Computed values

When CaPdO2 (space group #12) is calculated with DFT-r2SCAN, the G is 57 GPa and the tensile modulus is 148 GPa.
When TeSe2 (space group #2) is calculated with DFT-r2SCAN, the G is 10 GPa and the tensile modulus is 24 GPa.
We ran r²SCAN+rVV10 on HfBeB (space group #187) and found that its G is 179 GPa and its tensile modulus is 408 GPa.
When ordered Cs1.5K0.5HfO3 (space group #2) is calculated with DFT-r2SCAN, the G is 21 GPa and the tensile modulus is 54 GPa.
We ran DFT-r2SCAN on CuBe3AlO5 (space group #186) and found that its G is 126 GPa and its tensile modulus is 315 GPa.
We ran DFT-r2SCAN on Y2ThRu6 (space group #166) and found that its G is 29 GPa and its tensile modulus is 81 GPa.
We ran DFT-r2SCAN on Ba3Ga2Ge2 (space group #71) and found that its G is 24 GPa and its tensile modulus is 59 GPa.
When Pt6SbAsTe2 (space group #160) is calculated with DFT-r2SCAN, the G is 23 GPa and the tensile modulus is 61 GPa.
We ran r²SCAN+rVV10 on AgNbN2 (space group #166) and found that its G is 56 GPa and its tensile modulus is 153 GPa.
We ran DFT-r2SCAN on Sc18CO6N11 (space group #25) and found that its G is 156 GPa and its tensile modulus is 373 GPa.
When KFeO2 (space group #33) is calculated with r²SCAN+U, the G is 22 GPa and the tensile modulus is 58 GPa.
When Li2ZnGa (space group #216) is calculated with DFT-r2SCAN, the G is 39 GPa and the tensile modulus is 94 GPa.
We ran r²SCAN+U on VBO4 (space group #82) and found that its G is 25 GPa and its tensile modulus is 54 GPa.
When BaAuO2 (space group P4/mmm) is calculated with DFT-r2SCAN, the G is 47 GPa and the tensile modulus is 122 GPa.
We ran DFT-r2SCAN on TaVMo2 (space group #225) and found that its G is 71 GPa and its tensile modulus is 194 GPa.
When IrPt2 (space group P63/mmc) is calculated with DFT-r2SCAN, the G is 96 GPa and the tensile modulus is 259 GPa.
We ran DFT-r2SCAN on Ru6Ag5Zn2Al2Ge3 (space group #123) and found that its G is 71 GPa and its tensile modulus is 184 GPa.
When rock-salt AlP (space group Fm-3m) is calculated with DFT-r2SCAN, the G is 59 GPa and the tensile modulus is 151 GPa.
We ran DFT-PBEsol on In6Sn5 (space group #139) and found that its G is 9 GPa and its tensile modulus is 27 GPa.
We ran DFT-r2SCAN on Ti2Nb (space group #191) and found that its G is 35 GPa and its tensile modulus is 97 GPa.
We ran DFT-r2SCAN on Sr2AlIrO6 (space group #225) and found that its G is 101 GPa and its tensile modulus is 257 GPa.
We ran DFT-r2SCAN on LiBiS2 (space group #227) and found that its G is 26 GPa and its tensile modulus is 66 GPa.
We ran DFT-PBEsol on LaTh3C2As2 (space group #166) and found that its G is 63 GPa and its tensile modulus is 161 GPa.
We ran r²SCAN+U on Cu3Hf2Nb2O12 (space group #201) and found that its G is 104 GPa and its tensile modulus is 270 GPa.